Computed values

According to r2SCAN on HSE06 geometries, the (Zr_{Al}–Ge_{Al}) defect complex in alpha-Al2O3 (charge -1, spin 1/2, about C3 symmetry, nucleus: O with 2 Al at 1.78 to 1.79 Å and 1 Zr at 2.02 Å, 2.63 Å from the atom with the most spin, mean of 3 alike) (remark: in a test radical the isotropic part was over 25% off the all-electron value) has an isotropic ¹⁷O HFCC of -1.10 MHz and an axial component of the ¹⁷O hyperfine tensor, (A∥ − A_iso)/2 of -2.67 MHz.